{"compound": "La2ScAlO6", "space_group": "P21/c", "method": "GGA-PBEsol", "softest optical mode frequency at q = 0 (negative if unstable) [cm⁻¹]": 77.26}
{"compound": "colquiriite lithium calcium aluminum fluoride", "method": "GGA-PBE", "softest optical mode frequency at q = 0 (negative if unstable) [cm⁻¹]": 97.87, "mean electronic dielectric constant ε_∞": 2.034, "directionally averaged long-wavelength refractive index": 1.426, "birefringence n_∥ − n_⊥ relative to the optic axis": 0.001, "measured": "refractive index 1.39 (trigonal, single crystal, average index)"}
{"compound": "Ta2MoGa", "space_group": "No. 225", "method": "PET-OMat-S (machine-learned potential)", "softest optical mode frequency at q = 0 (negative if unstable) [cm⁻¹]": 92.86}
{"compound": "ScTaO4 (scandium tantalate)", "space_group": "No. 119", "method": "GGA-PBE", "softest optical mode frequency at q = 0 (negative if unstable) [cm⁻¹]": 88.38}